Computed values

ordered TiTa$_{0.5}$Nb$_{0.5}$N$_2$ in P2/m, external pressure of 4 GPa by DFT (r2SCAN) => density of states within about 0.2 eV of the Fermi level 0.420 states/eV per atom
Au$_3$Ag$_2$In$_2$Sn$_3$ in Pm, external pressure of 3 GPa by DFT (r2SCAN) => density of states within about 0.2 eV of the Fermi level 0.354 states/eV per atom
Co$_2$ZrSi$_6$ in P$\bar{3}$m1 by DFT (PBEsol) => density of states within about 0.2 eV of the Fermi level 0.310 states/eV per atom
La$_2$CoO$_4$ in I4/mmm, +2% equibiaxial strain in (001) by LAK => density of states within about 0.2 eV of the Fermi level 0.097 states/eV per atom, spin polarisation near the Fermi level -27.55 %, largest spin moment on one atom 2.400 μB; vs measured: unstrained La2CoO4 (Cmce): ordered moment = 2.9 μB (for Co)